Simulation summary

Calculations on Cs₁₃Fe₄O₁₇ (P1) with r2SCAN+U yield a formation energy of -1.46 eV/atom. Calculations on Cs₂CdHfS₄ (Fddd) with PBE yield a formation energy of -1.28 eV/atom. Calculations on Ni₂CoSe₂ (C2) with r2SCAN yield a formation energy of -0.20 eV/atom. With r2SCAN, we obtain for spinel CuInSnS₄ (Imma) a formation energy of -0.59 eV/atom.